Calculated properties

Ni$_6$SnSe$_2$ (space group I4mm) / r²SCAN / elastic stiffness C11: 193 GPa / elastic stiffness C12: 91.0 GPa / elastic stiffness C13: 98.6 GPa / elastic stiffness C33: 205 GPa / elastic stiffness C44: 57.5 GPa / elastic stiffness C66: 59.6 GPa
AuO (space group P21/c) / r²SCAN / elastic stiffness C44: 25.4 GPa / elastic stiffness C55: 33.2 GPa / elastic stiffness C66: 57.6 GPa / elastic stiffness C15: 2.4 GPa / elastic stiffness C25: 1.0 GPa / elastic stiffness C35: -14.7 GPa